Calculated properties

Compound & Space group & Method & Magnetic moment [μB per atom] & experiment \\
\hline
RbCaPuBr6 & P-31c & r2SCAN+rVV10 & 0.6 & - \\
Fe$_2$Li$_6$O$_7$ & P$\bar{1}$ & r2SCAN+U & 0.0 & - \\
NpK$_4$S$_5$ & I4/m & r2SCAN+rVV10 & 0.0 & - \\
PdCrSnO6 & P42nm & r2SCAN & 0.0 & - \\
CuGaF5 & Immm & r2SCAN & 0.0 & - \\
Fe$_2$Y$_3$Ge$_7$ & Cmmm & r2SCAN & 0.0 & - \\
Fe$_5$ZnO$_8$ & I$\bar{4}$m2 & r2SCAN+U & 1.1 & Zn0.5Fe2.5O4 (alloy, spinel, Fd-3m): saturation moment per atom = 0.829 μB \\
V$_2$Gd$_5$O$_{12}$ & C2 & r2SCAN+U & 0.4 & - \\